Simulation summary

1. Ruddlesden–Popper Sr4Ti3O10, valence-band holes: r2SCAN with spin–orbit coupling thermopower S with 1e+18 carriers/cm³ at 300 K 689 μV K⁻¹, thermopower S with 1e+19 carriers/cm³ at 300 K 492 μV K⁻¹, thermopower S with 1e+20 carriers/cm³ at 300 K 304 μV K⁻¹, thermopower S with 1e+21 carriers/cm³ at 300 K 154 μV K⁻¹
2. YMgGa (P-62m), holes: HSE06 with spin–orbit coupling thermopower S with 1e+18 carriers/cm³ at 300 K -11 μV K⁻¹, thermopower S with 1e+19 carriers/cm³ at 300 K -11 μV K⁻¹, thermopower S with 1e+20 carriers/cm³ at 300 K -10 μV K⁻¹, thermopower S with 1e+21 carriers/cm³ at 300 K 22 μV K⁻¹
3. SrIn2N2 (P63/mmc), electrons: HSE06 with spin–orbit coupling thermopower S with 1e+18 carriers/cm³ at 300 K -243 μV K⁻¹, thermopower S with 1e+19 carriers/cm³ at 300 K -88 μV K⁻¹, thermopower S with 1e+20 carriers/cm³ at 300 K -22 μV K⁻¹
4. potassium trivanadate (KV3O8) (P21/m, #11), mobile electrons: r2SCAN with spin–orbit coupling thermopower S with 1e+18 carriers/cm³ at 300 K -655 μV K⁻¹, thermopower S with 1e+19 carriers/cm³ at 300 K -457 μV K⁻¹, thermopower S with 1e+20 carriers/cm³ at 300 K -259 μV K⁻¹, thermopower S with 1e+21 carriers/cm³ at 300 K -75 μV K⁻¹